Simulation summary

Calculations on the reaction Si2H6(g) → Si2H5* + H* (dissociative adsorption) at the two atoms of one dimer (bare Ge and bare Ge) on clean Si(001)-2×1, with its top three layers of Ge (2.36 nm² cell) with r2SCAN+rVV10 yield a length of the newly formed Si-Ge bond in the product of 2.38 Å and a length of the newly formed H-Ge bond in the product of 1.54 Å.